According to transition-state theory on ωB97M-V//r²SCAN+rVV10, the reaction O-H* + Hf(NMe2)4 → O-Hf(NMe2)3* + HNMe2 (Hf(NMe2)4 = tetrakis(dimethylamido)hafnium) at a full inhibitor layer of butanoic acid (bound by nPrCOOH + OH* → C4H7O2* + H2O; 5.0 per nm²) on amorphous HfO2 with 6.7 OH per nm² (1.19 nm² cell, gas at 10 Pa) (remark: not checked against measurements; from a constrained structure, not a true saddle; one patch of a glass that a learned potential made; with estimated vibrations) has a base-10 logarithm of the unimolecular rate constant from the adsorbed state in s⁻¹ at 250 °C of -43.2.

At the rev-vdW-DF2//r²SCAN+rVV10 level, the reaction RuCpEt(CO)2 → C9H9O2Ru* + H* (by C-H scission, with the H going to the surface's N; RuCpEt(CO)2 = dicarbonyl(cyclopentadienyl)(ethyl)ruthenium) on clean TiN(100) surface (1.16 nm² cell) (remark: r2SCAN+rVV10 missed its lab check on barriers) shows an activation energy from the adsorbed state of 1.43 eV and an E$_{TS}$ relative to the separated reactants of 0.15 eV.

At the transition-state theory on r²SCAN+rVV10 level, the reaction HfCp(NMe2)3 → Hf(C5H5)(NMe2)2* + NMe2* (opening one of the surface's Si-O bonds; HfCp(NMe2)3 = (cyclopentadienyl)tris(dimethylamido)hafnium) on low-cristobalite SiO$_2$(101) carrying 4.9 Si-H moieties per nm² (1.63 nm² cell, gas at 10 Pa) (remark: this method missed its lab check on sticking probabilities; a lower path may exist; with estimated vibrations) shows a log10 of the first-order pre-exponential factor for reaction of the adsorbed species in s⁻¹ at 250 °C of 10.6 and a base-10 logarithm of the unimolecular rate constant from the adsorbed state in s⁻¹ at 250 °C of -16.0.

According to transition-state theory on optB88-vdW//r²SCAN+rVV10, the reaction Ru(acac)3 → Ru(acac)2* + acac* (Ru(acac)3 = tris(acetylacetonato)ruthenium) at a full inhibitor layer of bis(dimethylamino)dimethylsilane (bound by SiMe2(NMe2)2 → SiC6H17N2* + ½ H2; 1.9 per nm²) on clean Ru(0001) surface (1.57 nm² cell, gas at 10 Pa) (remark: not checked against measurements; a structure isn't fully relaxed; a surface atom is drawn up, over an unknown barrier; from a constrained structure, not a true saddle; with estimated vibrations) has a base-10 logarithm of the unimolecular rate constant from the adsorbed state in s⁻¹ at 250 °C of -42.5.

At the transition-state theory on rev-vdW-DF2//r²SCAN+rVV10 level, MoO2Cl2 adsorbed on a full inhibitor layer of aniline (bound by aniline → C6H6N* + ½ H2; 3.7 per nm²), less one molecule per cell, on clean Cu(110) surface (1.08 nm² cell, gas at 10 Pa) (remark: not checked against measurements; with estimated vibrations) shows a log10 θ$_{eq}$ of the intact molecule at 400 °C, neglecting reactions of 0.0.

At the transition-state theory on r²SCAN+rVV10 level, the reaction MoOCl4 → MoOCl3* + Cl* at a full inhibitor layer of aniline (bound by aniline → C6H6N* + ½ H2; 2.7 per nm²), less one molecule per cell, on clean W(110) surface (1.48 nm² cell, gas at 10 Pa) (remark: not checked against measurements; from a constrained structure, not a true saddle; with estimated vibrations) shows a k$_B$ T² d ln k/dT for the reaction from the adsorbed state at 400 °C of 0.63 eV, a log10 of the first-order pre-exponential factor for reaction of the adsorbed species in s⁻¹ at 400 °C of 13.2, a base-10 logarithm of the unimolecular rate constant from the adsorbed state in s⁻¹ at 400 °C of 8.5, a lg(k$_{rev}$/s⁻¹), T = 400 °C of 9.7 and a log10 of the forward rate per site in s⁻¹ at 400 °C, ignoring the reverse reaction of 4.1.